{"compound": "Ta₂LiAgO₆", "space_group": "No. 146", "system": "fixed NaLiTa₂O₆ cell", "method": "HSE06@PBE", "calculated E_gap [eV]": 4.26}
{"compound": "Al₃P₂As", "space_group": "No. 119", "method": "PBE0", "calculated E_gap [eV]": 2.88}
{"compound": "TaW₇", "space_group": "No. 12", "method": "RPBE", "calculated E_gap [eV]": 0.00}
{"compound": "AlMn₃", "space_group": "No. 225", "method": "DFT (LDA)", "remark": "not the ground state", "calculated E_gap [eV]": 0.00}